Simulation summary

formula; symmetry; functional; result
PtCdF6; P-31c, trigonal; r2SCAN shifted to the HSE06 gap; "static index of refraction (electronic only) 1.68; ε∞ 2.83; real part of the complex refractive index at 589 nm 1.71; optical birefringence (λ → ∞) 0.023; refractive-index anisotropy at 589 nm 0.025; Abbe's number 39"
RbKC2; Pnma; r2SCAN; energy offset between the first and second valence bands 0.00 eV
Pa2CaSr3P6; C2/m, monoclinic; r2SCAN+rVV10; "average net Bader charge per Sr atom 1.43 e; average net Bader charge per Ca atom 1.45 e; average net Bader charge per Pa atom 2.02 e; average net Bader charge per P atom -1.63 e"
MgCuBr4; C2/m, monoclinic; r2SCAN+rVV10 shifted to the HSE06 gap; "computed absorption edge offset above Eg 0.18 eV; direct absorption edge (α = 10 μm⁻¹) 1.84 eV; limiting efficiency of a 0.5-micrometre-thick solar cell based on the direct absorption spectrum 26.0 %"
Cm6ReO12; R-3, rhombohedral; r2SCAN; effective mass of holes in the a–b plane 48 m₀
Cd2Hg; I4/mmm, tetragonal; r2SCAN; "C11 48.4 GPa; C12 41.9 GPa; C13 36.3 GPa; C33 150 GPa; C44 18.9 GPa; C66 5.1 GPa"
potassium hexachloroplatinate(IV) (K2PtCl6); I4/m, tetragonal; r2SCAN+rVV10; "electron DOS effective mass 1.4 m₀; effective density of states at the conduction band edge at 300 K 4e+19 cm⁻³; energy separation to the next conduction band 0.90 eV; effective mass of a hole (m*h) 2.6 m₀; density of states effective mass of holes 8.6 m₀; hole effective density of states (Nv) at 300 K 6.3e+20 cm⁻³"
CaIrO3; R-3; r2SCAN; "⟨V_Bader⟩(Ca) 11.8 Å3; ⟨V_Bader⟩(Ir) 12.9 Å3; ⟨V_Bader⟩(O) 12.8 Å3"
CuAg3Se2; Ibam, orthorhombic; r2SCAN shifted to the HSE06 gap; "refractive index for 589 nm light polarised parallel to the a-axis 3.50; refractive index nb at 589 nm 4.17; index of refraction for c-polarized light (589 nm) 4.32"
CoSr2BaF8; P2/m, monoclinic; r2SCAN+U; C46 3.7 GPa
Ta2HfGaN2; P63/mmc, hexagonal; r2SCAN; mean atomic volume 13.1 Å3/atom
V2YGe2; I4/mmm, tetragonal; r2SCAN; "Y 4d PDOS at EF (states/eV/Y atom) 0.54; V 3d PDOS at EF (states/eV/V atom) 0.65; Ge 4s PDOS at EF (states/eV/Ge atom) 0.003; Ge 4p PDOS at EF (states/eV/Ge atom) 0.065"
Zn2AgCa2P3; P63/mmc, hexagonal; r2SCAN; mean atomic volume 19.9 Å3/atom
CsSrH2F; P4/mmm; r2SCAN; "electric field gradient (EFG) Vzz at fluorine nuclei -0.68 ×10²¹ V/m²; EFG asymmetry parameter η at the F site 0.00"
Pd14CrMg; P4/mmm, tetragonal; r2SCAN; "⟨V_Bader⟩(Mg) 5.2 Å3; ⟨V_Bader⟩(Cr) 10.6 Å3; ⟨V_Bader⟩(Pd) 15.9 Å3"
ScCaAsO; Pmma, orthorhombic; r2SCAN; "oxygen 2p occupation number per atom 5.1; DOS-weighted average of E − E_VBM over occupied O 2p states -4.75 eV"
LaNi2Sb2; P4/nmm; r2SCAN; "interband part of Im ε(ω) at a photon energy of 3 eV 11; interband part of Im ε(ω) at a photon energy of 5 eV 8.9"
TlPbO(AsO4); C2/c; HSE06; "computed Eg^dir 3.75 eV; computed Eg^SOC 3.61 eV; computed minimum vertical band gap in the presence of SOC 3.69 eV"
GaCuTi2; P4/mmm, tetragonal; r2SCAN; "Cu NQCC (absolute value) 21.7 MHz; highest zero-field quadrupole resonance frequency of the Cu nuclei 10.9 MHz; electric field gradient (EFG) Vzz at gallium nuclei -5.67 ×10²¹ V/m²; EFG asymmetry parameter η at the Ga site 0.00; Ga NQCC (absolute value) 23.4 MHz; highest zero-field quadrupole resonance frequency of the Ga nuclei 11.7 MHz"
PuTlBr5; C2/c, monoclinic; r2SCAN+rVV10; conduction-band effective mass 21.00 m₀
RbVO6S; P212121, orthorhombic; r2SCAN + spin-orbit coupling; "spin splitting ΔEVB 0.00 meV; conduction band spin-splitting energy 0.00 meV"
Ca2Pd2ZnAl; Ibam; r2SCAN; "electric field gradient (EFG) Vzz at aluminum nuclei 0.83 ×10²¹ V/m²; EFG asymmetry parameter η at the Al site 0.92; Al NQCC (absolute value) 2.94 MHz; highest zero-field quadrupole resonance frequency of the Al nuclei 0.788 MHz"
La3Pd7Ag2; R-3m; r2SCAN; "interband part of Im ε(ω) at a photon energy of 3 eV 15; interband part of Im ε(ω) at a photon energy of 5 eV 7.2"
Ir3RuY4; I4/mmm, tetragonal; r2SCAN; "⟨V_Bader⟩(Y) 13.7 Å3; ⟨V_Bader⟩(Ru) 23.7 Å3; ⟨V_Bader⟩(Ir) 26.6 Å3"
sodium dithionate (Na2S2O6); P-31m, trigonal; r2SCAN; energy offset between the first and second valence bands 0.32 eV
Ag2NaF4; I41/amd, tetragonal; HSE06; computed bandgap energy 0.00 eV
C14H12O8Zn2; I41/a; r2SCAN+rVV10; "distance between the nearest hydrogen and carbon atoms 1.09 Å; distance between the nearest carbon and oxygen atoms 1.26 Å; dNN(C–C) 1.52 Å; distance between the nearest zinc and oxygen atoms 1.93 Å"
Os2RbO6 beta-pyrochlore; -; r2SCAN; "reflectivity for light of wavelength 450 nm 23 %; reflectivity for light of wavelength 550 nm 22 %; reflectivity for light of wavelength 633 nm 52 %; reflectivity for light of wavelength 650 nm 59 %"
tetratitanium heptoxide (Ti4O7); C2/m, monoclinic; r2SCAN+U; "titanium 3d occupation number per atom 2.0; DOS-weighted average of E − E_VBM over occupied Ti 3d states -4.39 eV; oxygen 2p occupation number per atom 4.9; DOS-weighted average of E − E_VBM over occupied O 2p states -4.75 eV"
TaNbO5; Pnma; r2SCAN; "slope of Eg versus pressure 46.4 meV/GPa; computed dE_g/d ln V -5.11 eV; computed aV (lowest direct gap) -4.75 eV; bulk modulus (K) 110 GPa"
NiLa2; P-62m, hexagonal; r2SCAN; ΔEf -0.17 eV per atom
Zr2USr3N6; C2/m, monoclinic; r2SCAN; "electric field gradient (EFG) Vzz at zirconium nuclei 4.52 ×10²¹ V/m²; EFG asymmetry parameter η at the Zr site 0.01; Zr NQCC (absolute value) 19.2 MHz; highest zero-field quadrupole resonance frequency of the Zr nuclei 5.77 MHz"